[rev-vdW-DF2] CH₂C on the (111) surface of rhodium precovered with 6.0 CO species per nm², 1.01 nm² cell: shortest bond from adsorbate C to surface Rh = 1.97 Å, C-C bond length within the adsorbate = 1.39 Å, C-H bond length within the adsorbate = 1.09 Å